Simulation summary

CoAl (Pm-3m), suspended (110)-oriented film, 1.4 nm in thickness,, 7 atomic layers, 300 K, current along [001]; RPBE on rescaled PBEsol geometries (remark: not checked against measurements); ballistic Landauer conductance per width 11.0 G₀/nm; ballistic conductance per unit cross-sectional area 0.597 ×10¹⁵ S/m²; ballistic conductance per unit area relative to bulk 1.28; ratio of electrical conductivity to that of the bulk for a common constant relaxation time 0.926
alpha-quartz SiO2 (P3_221), vacancy–vacancy defect pair (Va_Si–Va_O), charge -1, spin 1/2, about C1 symmetry, nucleus: Si with 4 O at 1.59 to 1.65 Å, 1.59 Å from the atom with the most spin; DFT-HSE06 (remark: the isotropic part lacks core polarization); ²⁹Si principal hyperfine coupling constant (smallest in magnitude) 21.0 MHz; ²⁹Si hyperfine parameter A_2 (principal values ordered by magnitude) 24.9 MHz; largest-magnitude principal value of the ²⁹Si hyperfine tensor 27.2 MHz
trisilylamine adsorbed on Si0.5Ge0.5(100)-(2×1), with one H on each dimer atom, coverage 0.82 per nm², intact; r2SCAN+rVV10 (remark: one random arrangement of the alloy); shortest nonbonded Si···H distance between adsorbate Si and surface H 2.84 angstrom
second TS of NH3-promoted hydrolytic Si–N bond scission in aqueous Si(NH2)3-N(SiH3)2 (a molecular model of silicon nitride), 3 further explicit waters, etchant at 1 mol/L, associative path; at this point: H transfer; B3LYP-D4/C-PCM; Si–N(leaving group) distance 1.793 angstrom; absolute value of the imaginary frequency 1044 1/cm
otherwise bare In0.5Ga0.5P(110), reaction H* + H* → H2(g) (recombinative desorption) at two bonded surface atoms (Ga-H and P-H), 1.36 nm² cell; HSE06-D3(BJ)//r2SCAN+rVV10 (remark: not checked against measurements; one random arrangement of the alloy); overall reaction energy, products separated 0.44 eV; ΔE(ads. products), pre-desorption reaction energy 0.33 eV; desorption energy of the volatile product 0.11 eV
gas-phase ligand exchange between TiI4 and AlH3 to form TiHI3 and AlH2I; collision-limit rate theory on PBE0-D3(BJ)//ωB97X-D3(BJ) (remark: not checked against measurements; no saddle was found, and the real rate may be far lower; a second search found a slower path, over a saddle); upper bound on log10(k_∞/cm³ molecule⁻¹ s⁻¹) at 100 °C -10.6; upper bound on log10(k_∞/cm³ molecule⁻¹ s⁻¹) at 200 °C -9.9; upper bound on log10(k_∞/cm³ molecule⁻¹ s⁻¹) at 300 °C -9.6; upper bound on log10(k_∞/cm³ molecule⁻¹ s⁻¹) at 400 °C -9.4
RhBr3 (C2/m); optB88-vdW//rev-vdW-DF2 (remark: not checked against measurements; has imaginary modes); Gibbs energy of formation, harmonic approximation, 200 °C, Br2 pressure 1 bar, from solid Rh -0.412 eV/atom; Gibbs energy of formation, harmonic approximation, 300 °C, Br2 pressure 1 bar, from solid Rh -0.350 eV/atom; Gibbs energy of formation, harmonic approximation, 400 °C, Br2 pressure 1 bar, from solid Rh -0.289 eV/atom
Al (Fm-3m), in compression along [110], other stresses relaxed; DFT-r2SCAN; transverse strain along [001] at 0.8% compressive strain 0.3 %; transverse strain along [001] at 2% compressive strain 0.8 %; transverse strain along [001] at 4% compressive strain 1.5 %; transverse strain along [001] at 6% compressive strain 2.2 %; transverse strain along [001] at 8% compressive strain 3.0 %; transverse strain along [001] at 10% compressive strain 3.8 %
amorphous oxide of In and Ga in the atomic ratio 2:1, O atom (bonded to 2 In and 1 Ga; 3.93 Å from the defect) at interstitial H (charge +1; as a hydroxyl; nearest metals In at 2.6 Å, In at 2.6 Å, In at 2.9 Å, In at 3.2 Å and Ga at 3.4 Å); DFT-r2SCAN (remark: not checked against measurements; a learned potential made the glass; without the cell's charged background, about 0.2 eV higher per unit of positive charge; with the core hole its sign may differ); initial-state chemical shift of the O 1s binding energy from its mean in the defect-free film -0.51 eV; initial-state chemical shift of the O 1s XPS binding energy from the same atom's defect-free value 0.12 eV
CoSi2 (310) (Fm-3m); optB88-vdW//rev-vdW-DF2 (remark: not checked against measurements); surface energy σ 2.14 J/m^2
acid hydrolysis of the Si–N bond in the SiCN cluster model Si(OH)3-NHCH3 by aqueous H3O⁺, 3 further explicit waters, etchant at 1 mol/L, an alternative to the lowest path found, associative path; ωB97M-V/SMD//B3LYP-D4 (remark: this method missed its lab check; ωB97M-V's Si-N barriers are far below those from measured etch rates); Gibbs free energy of activation ΔG‡ at 25 °C for the greatest climb from the reactants or any previously reached minimum 38.7 kJ mol⁻¹
LaNi2AsN (Cmcm), r2SCAN structure, axes a < c < b; DFT-HSE06; average Fermi velocity 4.63 ×10⁵ m/s
polar orthorhombic (Pca21) HfO2 with Sn on 3.12% of the cation sites, stress-free, one quasi-random Hf31SnO64 cell; DFT (LDA) (remark: not checked against measurements); mean optical dielectric constant 5.16
gas-phase dissociative electron attachment e⁻ + GaEt3 → GaEt2 + C2H5⁻; ωB97M-V//ωB97X-D3(BJ) (remark: not checked against measurements); thermodynamic energy threshold E_thr at 0 K 3.24 eV
[Hg(CH3N5)(OH)(H2O)2]+ in water, distorted seesaw, singlet, ligand bound by 1 ring N, protonated at ring N; ligand, in any protonation state: 5-aminotetrazolate; B3LYP-D4/C-PCM with no outer waters; distance from the most positive H to its bonded O atom 0.970 angstrom; ZPE 325.9 kJ mol⁻¹; mercury coordination number (CN) 4
Cu 6-atom cluster supported on TiN(111) with a complete F layer occupying the next layer of N sites, unreacted with the surface; DFT-PBEsol (remark: the same calculation in r2SCAN+rVV10 missed its lab check; an idealized termination); energy of the heaped or upright form less the flat-lying form -0.19 eV
aqueous ([SnF2(OH)3(H2O)]⁻ + 2 H⁺)/([SnF2(OH)]⁻ + 3 H2O) half-cell (n = 2); r2SCAN-D4/SMD//B3LYP-D4 with 12 explicit outer waters (remark: the method's mean absolute error on like measurements is 0.30 V); standard half-cell reduction potential versus SHE 0.07 V
gas-phase reaction [Mo(NMe2)4]2 → 2 Mo(NMe2)4; r2SCAN-D4//PBE0-D3(BJ) (remark: not checked against measurements; the dimer is a loose pair); enthalpy of dissociation at 298 K 19.2 kJ mol⁻¹
free-standing defect-free H-phase WSe2 monolayer with one Cu adatom, at 6% biaxial tensile strain; rev-vdW-DF2 on r2SCAN+rVV10 geometries (remark: not checked against measurements); E_b for penetration through the sheet, from the landing site 0.74 eV
MoOCl4* dissociation to MoOCl3* + Cl* on Si/Mo(110) with 10.7 Si atoms/nm², 1.12 nm² cell; rev-vdW-DF2; Mo-Cl bond length in the transition state (breaking bond) 2.99 angstrom; magnitude of the imaginary frequency at the transition state in the rigid-slab approximation 46 1/cm; total net Bader charge of the adsorbed species in the TS geometry -2.02 e; ZPE correction to the forward barrier -0.01 eV
a free-standing (011) film of 8 cation layers cut from antipolar orthorhombic (Pbca) ZrO2, indexed on a 10.1 × 5.3 × 5.1 Å cell, with 3 H2O taken up on each face per 74 Å² cell; PBEsol on r2SCAN+rVV10 geometries (remark: not checked against measurements); formation energy relative to monoclinic P21/c bulk and gas-phase H2O at 0 K 179.1 meV per cation; parent bulk phase energy with the monoclinic (P21/c) bulk set to zero 41.0 meV per cation
α-quartz GeO2 (P3_121), Ti in an interstitial position (Ti_i); DD-RSH-CAM (remark: a lower state may be missing; less sure for a partly filled d or f shell; the host's gap may be too wide; this method missed its lab check); (+3/+4) defect level above the top of the valence band 2.34 eV; (+3/+4) defect level below the bottom of the conduction band 6.33 eV; (+1/+3) defect level above the top of the valence band 4.56 eV; (+1/+3) defect level below the bottom of the conduction band 4.10 eV; (0/+1) defect level above the top of the valence band 7.21 eV; (0/+1) defect level below the bottom of the conduction band 1.45 eV
solid Ga(iPr-amd)3, molecular crystal, space group R3, 1 formula unit per primitive cell, hypothetical packing copied from the In analogue, an ordered model of a disordered crystal; rev-vdW-DF2; calculated density 1.225 g/cm3; lattice constant a 15.587 Å; lattice constant c 9.536 Å; lowest optical phonon frequency at Γ 53 1/cm
RuAl (111) (Pm-3m), outer planes as cut: Ru/Al/Ru/Al at depths of 0.0/0.9/1.7/2.6 Å; rev-vdW-DF2 (remark: not checked against measurements); work function 4.81 eV